DFT results

When CsNbCl6 (caesium hexachloroniobate(V)) (R-3, rhombohedral) (at 4 GPa) is calculated with HSE06 (remark: doubtful: two programs disagree under PBEsol), the change in volume is -22.55 %.
We ran r2SCAN+D3(BJ) on ZrSn2S4Se2 (P3m1, trigonal) (at 1 GPa) and found that its change in volume is -3.122 %.
When eta-Ti3N2 (R-3m) (at 20 GPa) is calculated with r2SCAN, the change in volume is -7.412 %.
When InAl2BP4 (R3m, rhombohedral) (at 4 GPa) is calculated with PBEsol, the change in volume is -4.177 %.
When Ga4SnSb2Te (I-42m, tetragonal) (at 8 GPa) is calculated with r2SCAN, the change in volume is -11.62 %.
When Cu3O (P-31m, trigonal) (at 3 GPa) is calculated with r2SCAN, the change in volume is -1.771 %.
We ran HSE06 on CdZn3S3Te (P3m1, trigonal) (at 2 GPa) and found that its change in volume is -3.029 %.
We ran r2SCAN on ordered In0.25Al0.75P (P-4m2, tetragonal) (at 1 GPa) and found that its change in volume is -1.140 %.